With MACE-MPA-0 (machine-learned potential), we obtain for MoIn4 (Im-3m) (remark: without LO-TO splitting) a highest phonon wavenumber at q = 0 (without LO–TO splitting) of 208 cm-1.